With HISS, we obtain for the monoclinic YSbS₃ (010) surface (space group P2₁/m) (10.1 Å film) an electron affinity of 3.27 eV.
Calculations on the orthorhombic TlI₃ (010) surface (space group Pnma) (15.5 Å film) with DFT-PBEsol yield an electron affinity of 4.51 eV.
Calculations on the rhombohedral ordered Cd₀.₈Zn₀.₂S₀.₂Se₀.₈ (112̄0) surface (space group R3m) (4.2 Å film) with HISS yield an electron affinity of 3.43 eV.
Calculations on the tetragonal In₂AlN₃ (100) surface (space group I4̄m2) (5.1 Å film) with DFT-HSE06 yield an electron affinity of 4.21 eV.
With DFT-HSE06, we obtain for the tetragonal ordered ZnSn₀.₅Ge₀.₅As₂ (100) surface (space group I4̄) (14.4 Å film) an electron affinity of 4.49 eV.
Calculations on the (010) surface of Sr2HgAsSb (space group Cmc21) (16.7 Å film) with BLYP+D3 yield an electron affinity of 1.56 eV.
With DFT (LDA), we obtain for the orthorhombic MgCdZnTe₃ (100) surface (space group Imm2) (8.9 Å film) an electron affinity of 3.99 eV.
Calculations on the (010) surface of BaSI (space group C2/m) (9.5 Å film) with HSEsol+SOC yield an electron affinity of 2.57 eV.
With HSEsol, we obtain for the (10-11) surface of Ti2Se3 (space group R-3c) (10.3 Å film) an electron affinity of 4.87 eV.
With r2SCAN+SOC, we obtain for the orthorhombic Sr₂Pb (001) surface (space group Pnma) (5.0 Å film) an electron affinity of 2.18 eV.
Calculations on the (100) surface of Cs2MoOBr5 (space group I4mm) (7.5 Å film) with r2SCAN+D3(BJ) yield an electron affinity of 4.41 eV.
Calculations on the (100) surface of FrLiMgTe2 (space group I-4m2) (11.5 Å film) with DFT-r2SCAN (remark: doubtful: the cells may differ in a second way, such as a distortion that only some of them made, so their differences needn't come from the stated change) yield an electron affinity of 2.57 eV.
With DFT-r2SCAN, we obtain for a two-dimensional crystal of rhombohedral GeP (space group R3̄m) (4 layers) an electron affinity of 4.79 eV.
Calculations on the monoclinic MnBiS₂Br (100) surface (space group C2/m) (6.2 Å film) with r2SCAN+rVV10 (remark: not the ground state) yield an electron affinity of 3.96 eV.
With DFT-HSE06, we obtain for the tetragonal Li₄OBr₂ (100) surface (space group I4/mmm) (7.8 Å film) an electron affinity of 1.48 eV.
With optB88-vdW, we obtain for a two-dimensional crystal of triclinic LiInI₄O₁₂ (space group P1̄) (1 layer) an electron affinity of 3.96 eV.
With DFT-HSE06, we obtain for the rhombohedral ordered Ga₀.₂Al₀.₈P₀.₄As₀.₆ (112̄0) surface (space group R3m) (4.0 Å film) an electron affinity of 3.51 eV.
Calculations on the rhombohedral ordered Cd₀.₄Zn₀.₆S₀.₂Te₀.₈ (112̄0) surface (space group R3m) (8.6 Å film) with DFT-HSE06 yield an electron affinity of 3.47 eV.
With TASK, we obtain for the tetragonal PbB₂Se₄ (100) surface (space group I422) (11.1 Å film) an electron affinity of 3.24 eV.
Calculations on the (010) surface of CoTiRhSe4 (space group Cm) (3.5 Å film) with DFT-HSE06 yield an electron affinity of 4.82 eV.
With HISS+SOC, we obtain for the rhombohedral Li₆UO₆ (101̄1) surface (space group R3̄m) (10.3 Å film) an electron affinity of 1.31 eV.
Calculations on the orthorhombic LiMgInO₃ (010) surface (space group Imm2) (6.4 Å film) with SCAN yield an electron affinity of 2.86 eV.
Calculations on a two-dimensional crystal of monoclinic ordered HfSe₁.₂Te₀.₈ (space group Cm) (2 layers) with HSE12s (remark: doubtful: this k-mesh is coarse for a metal) yield an electron affinity of 4.86 eV.
Calculations on the tetragonal NaBGeO₄ (100) surface (space group I4̄) (9.6 Å film) with LAK yield an electron affinity of 3.92 eV.